Calculated properties

1. aluminium nitride, S–N defect pair (S_N–N_i), charge 0, Cs symmetry, local vibrational mode: the 2nd highest of 2: r²SCAN (remark: may lie within the host's longitudinal optical band) isotopic shift in harmonic frequency on replacing the defect's ¹⁴N with ¹⁵N -20.0 cm⁻¹
2. monoclinic ZrO2 (space group P21/c), Si on Zr's site next to a vacancy of Zr, charge -4, C1 symmetry, local vibrational mode: the 2nd highest of 3, mainly a stretch of O-Si: r²SCAN (remark: its lab check passed, but had no case like this) harmonic vibrational frequency 1018 cm⁻¹, wavenumber ν̃ in the harmonic approximation (Si-30 replacing Si-28 on the defect's Si site) 1011 cm⁻¹, harmonic frequency ω with an O atom 1.58 Å away from the defect's Si labeled as ¹⁸O instead of ¹⁶O 984 cm⁻¹
3. bare tetragonal SrTiO3(001), SrO-ended, ordered monolayer of the amine C18H39N (R-NH2 → RNH2*, R = octadecyl), 3.3 molecules/nm², 1 per cell: r2SCAN+rVV10 on rev-vdW-DF2 geometries (remark: not checked against measurements) SAM formation energy per molecule vs the unfunctionalized surface and gas-phase precursor (negative if exothermic) -2.28 eV
4. B substituting for Si at the coincidence interface of tetragonal MoSi2(110) with Ti(0001), one solute per 0.71 nm² of interface, lattice-matched at 4:9 surface cells with a 0.1° twist, mismatch strain of 2.8% and 2.5% taken up by Ti: GGA-PBEsol (remark: the same calculation in r2SCAN missed its lab check; an idealized interface, with no sites tried inside the Ti; a lower structure may exist; a lower, rearranged form isn't counted; the conductor would break within itself first) Rice-Wang change in work of separation per solute atom, solute on the MoSi2 fracture surface (negative if embrittling) 0.81 eV
5. MgO (space group Fm-3m), Sc on Mg's site next to a vacancy of Mg, charge +1, spin 1, about C2v symmetry, nucleus: O with 5 Mg at 2.12 to 2.23 Å, with the most spin, mean of 2 alike: HSE (remark: HSE06, which gave the structure, may spread the hole too far) p contribution to the site's PAW-sphere spin magnetisation 0.610 electrons
6. theta-aluminum(III) oxide, Al-site Mg, charge +1, spin 1, on the Al site with 6 O at a mean 1.93 Å, about Cs symmetry, nucleus: O with 3 Al at 1.76 to 1.90 Å, 2.95 Å from the atom with the most spin, mean of 2 alike: r2SCAN on HSE06 geometries eQV_zz/h at the ¹⁷O nucleus 1.90 MHz, net spin within the atom's Voronoi cell 0.057 electrons
7. rhombohedral diantimony tritelluride (space group R-3m, No. 166), interstitial As: DD-RSH-CAM (remark: a lower state may be missing; a charge may not be stable; a further charge may be stable; this method missed its lab check) most positive thermodynamically stable charge state 3 e
8. amorphous InGaZnO_x (In/Ga/Zn molar ratio 2/3/1), O atom (bonded to 2 In, 1 Ga and 1 Zn; 3.25 Å from the defect) at an O vacancy with one H 2.9 Å away (charge -1; as H on metal; the missing O was bonded to 2 In and 2 Ga; the metals nearest to the vacant site are Zn at 0.9 Å, In at 2.2 Å, In at 2.4 Å, Ga at 2.6 Å and Zn at 3.4 Å): LAK on r2SCAN geometries (remark: such values missed their lab check; a learned potential made the glass; metals trap two of the electrons, and in HSE06 such forms are almost never as stable as charge +1) ¹⁷O quadrupolar coupling constant C_Q -3.19 MHz
9. gaseous Ru(allyl)(CO)3, name: (allyl)tricarbonylruthenium: binary-encounter-Bethe (BEB) theory on G0W0 levels//ωB97X-D3(BJ) (remark: not checked against measurements) total electron ionization cross section at 8 eV 0.0693 Å², total electron ionization cross section at 10 eV 0.574 Å², total electron ionization cross section at 12 eV 1.70 Å², total electron ionization cross section at 15 eV 3.58 Å², total electron ionization cross section at 20 eV 8.12 Å², total electron ionization cross section at 30 eV 15.3 Å²
10. interstitial P in amorphous Cu50Ta50, inserted into the largest voids, then relaxed, average over sites: r²SCAN (remark: a learned potential made the glass) Bader charge of P at the saddle point of the lowest-barrier hop -1.09 e, Bader volume of P at the saddle point of the lowest-barrier hop 16.0 Å^3, magnetic moment of P at the easiest hop's saddle 0 Bohr magnetons, d_min(P–X), X = any atom, at the lowest-energy-barrier saddle point 2.18 Å
11. a single Co adatom on Ag(111) under 3% of biaxial tension: transition-state theory on RPBE with r2SCAN+rVV10's prefactor (remark: not checked against measurements; only a scale, as the barrier is under 3 kT) k_hop per path along the easiest direction (T = 25 °C) 5.4e+11 s⁻¹, k_hop per path along the easiest direction (T = 100 °C) 7.2e+11 s⁻¹, k_hop per path along the easiest direction (T = 250 °C) 1e+12 s⁻¹, k_hop per path along the easiest direction (T = 400 °C) 1.2e+12 s⁻¹
12. H-modified W(110) (21.2 H nm⁻² added to the bare surface), recoil ejection of WH from the surface, WH incl. shared ligands, outward surface-normal recoil of 10.95 eV (one trajectory), 10 W-W, 3 W-H, 1 H-W surface bonds, W 1.21 Å below the top atom, 0.85 nm² cell, 0 K, fragment: kicked atoms plus attached ligands, detached ones removed: r2SCAN molecular dynamics height gained by the departing fragment at t = 16.19 fs 0.53 Å, height gained by the departing fragment at t = 33.79 fs 1.06 Å, height gained by the departing fragment at t = 51.39 fs 1.53 Å, height gained by the departing fragment at t = 73.39 fs 2.04 Å, height gained by the departing fragment at t = 97.59 fs 2.51 Å, height gained by the departing fragment at t = 134.99 fs 3.02 Å
13. gaseous TeMe(NHtBu), name: (tert-butylamido)(methyl)tellurium: PBE0-D3(BJ)//ωB97X-D3(BJ) (remark: not checked against measurements; the ion is at best metastable) adiabatic ionization energy 7.01 eV
14. homogeneous gas-phase protolytic reaction between RhCl(CO)2 and CH3CH2OH producing Rh(CH3CH2O)(CO)2 and HCl: ωB97M-V//ωB97X-D3(BJ) transmission coefficient κ (Eckart tunneling, highest TS, 100 °C) 1, transmission coefficient κ (Eckart tunneling, highest TS, 200 °C) 1, transmission coefficient κ (Eckart tunneling, highest TS, 300 °C) 1, transmission coefficient κ (Eckart tunneling, highest TS, 400 °C) 1
15. HfO2 (amorphous) contacted on both sides by Ti3AlC(001), Hf atom (bonded to 1 N at 2.04 Å and 5 O at 2.06 to 2.39 Å; bonded to the added N; 2.8 Å into the amorphous HfO2 from the electrode's outer plane) at N on O's site (1.6 Å into the amorphous HfO2 from the electrode's outer plane) in a stack: r²SCAN (remark: one small model of the interface; the stack's own moments are left out) ground-state net Bader charge on the hafnium atom 2.62 e, number of extra electrons on the core-ionised atom in bands within approximately 1 eV of the Fermi level 0.36
16. amorphous InGa3Zn2O8 capped with amorphous Al2O3, interstitial O (charge 0; 6.4 Å into the amorphous InGa3Zn2O8 from the interface; nearest its centre are O at 0.0 Å, Ga at 1.9 Å and Zn at 2.0 Å) in a stack: PBEsol on HSE06 geometries (remark: atoms' shifts narrowly missed their lab check; one small model of the interface; includes a wider rearrangement of the stack; atoms move off their sites) mean defect-induced chemical shift of the oxygen 1s binding energy (initial state, 2 atoms at 3.3 Å from the defect centre) -0.03 eV, initial-state shift in the 2p binding energy of one zinc atom caused by the defect centered 3.3 Å away 0.01 eV, initial-state shift in the 1s binding energy of one oxygen atom caused by the defect centered 3.5 Å away 0.04 eV
17. ferroelectric orthorhombic hafnium(IV) oxide, Al–N defect pair (Al_Hf–N_O), charge +1, spin 1/2, on the O site with 3 Hf at a mean 2.10 Å, about C1 symmetry, nucleus: O with 3 Hf at 2.03 to 2.13 Å, 2.59 Å from the atom with the most spin: HSE (remark: the electron may be partly the host's own) ¹⁷O principal hyperfine coupling constant (smallest in magnitude) -4.44 MHz, ¹⁷O A-tensor eigenvalue of intermediate magnitude -4.71 MHz, largest-magnitude principal value of the ¹⁷O hyperfine tensor -20.3 MHz, A_iso^core(¹⁷O) 4.13 MHz
18. 2×1-reconstructed diamond(001) surface, otherwise fully H-terminated, reaction C2H2(g) → C2H2* (addition to dangling bonds; one C atom bonds to the bare site) at a bare C atom, H* on an C next to the site, 1.01 nm² cell: transition-state theory on ωB97M-V//r2SCAN+rVV10 with a CCSD(T) cluster correction (remark: r2SCAN+rVV10 missed its lab check on barriers) log10 of the reaction rate per free site in s⁻¹ from the gas at 1 Torr and 700 °C 2.9, log10 of the reaction rate per free site in s⁻¹ from the gas at 1 Torr and 900 °C 3.1, log10 of the reaction rate per free site in s⁻¹ from the gas at 1 Torr and 1100 °C 3.2
19. breakdown of surface-bound CHCC to adsorbed CH and C2 fragments on (010)-oriented ScSi (Sc/Si surface termination, unit cell edges c < a < b): r2SCAN+rVV10//rev-vdW-DF2 (remark: the same calculation in rev-vdW-DF2 missed its lab check) reaction barrier measured from the adsorbed reactant 1.41 eV
20. a Ge dangling bond (backed by two Si and one Ge) near the interface of SiO2 on relaxed Si0.25Ge0.75(001), 0.9 Å into the Si0.25Ge0.75 from interface 1, total charge 0, reaction: Ge-H + H2O → Ge-OH + H2: HISS (remark: one path at one site in one model; the products have a lower arrangement; not checked against measurements) final-state energy relative to the isolated neutral passivated site and gas-phase H2O 0.89 eV
21. amorphous silicon oxycarbide with 9% C and no H (modelled as Si42C10O64), reaction Si-C + HBr → Si-Br + H-C of one molecule with one Si-C bond, at one 1.85 Å bond picked as typical, with the attacked Si bonded to 3 O and 1 C, and the leaving C to 4 Si at angles of 106°, 114° and 122° to the bond: PBE0-D3(BJ) on r2SCAN+rVV10 geometries (remark: barely checked against measurements; the glass is a bond-switching model; probably about 0.2 eV too low, to judge by coupled cluster on molecules; the highest of 3 saddles; a higher saddle may lie on the way; the search may have missed a lower form) transition state energy ETS (referenced to the free gas and pristine glass) 2.59 eV, activation energy Ea from the lowest-energy pre-reaction state at the bond 3.06 eV
22. WS2, recoiling W atom, 2H polytype, bonded to 6 S, 150-atom cell at 0 K, at r2SCAN+rVV10's lattice, kicked about 3° off [10-10], 65° from pointing at a bonded neighbour, on a line that passes 1.4 Å from the W atom 2.8 Å ahead: r2SCAN molecular dynamics highest kinetic energy reached by any atom except the primary knock-on atom after a recoil of 32.6 eV 8.0 eV, highest kinetic energy reached by any atom except the primary knock-on atom after a recoil of 35.7 eV 8.9 eV, highest kinetic energy reached by any atom except the primary knock-on atom after a recoil of 42.8 eV 10.5 eV, highest kinetic energy reached by any atom except the primary knock-on atom after a recoil of 51.4 eV 11.5 eV, highest kinetic energy reached by any atom except the primary knock-on atom after a recoil of 61.6 eV 12.4 eV, highest kinetic energy reached by any atom except the primary knock-on atom after a recoil of 74 eV 14.0 eV
23. surface step NH2* + O* ⟶ NH* + OH* on Ni2Al3(10-11) terminated by Al: RPBE//rev-vdW-DF2 reaction barrier referenced to the separately adsorbed reactants 1.20 eV
24. c-boron nitride, C–vacancy defect pair (C_B–V_N), charge +1, spin 1/2, about C3v symmetry, nucleus: B with 3 N at 1.52 to 1.54 Å, 2.75 Å from the atom with the most spin, mean of 3 alike: HSE (remark: in a test radical the isotropic part was over 25% off the all-electron value) ¹¹B Fermi contact term A_iso 31.6 MHz, axial part b of the boron-11 hyperfine tensor (where A∥ = a + 2b) 5.01 MHz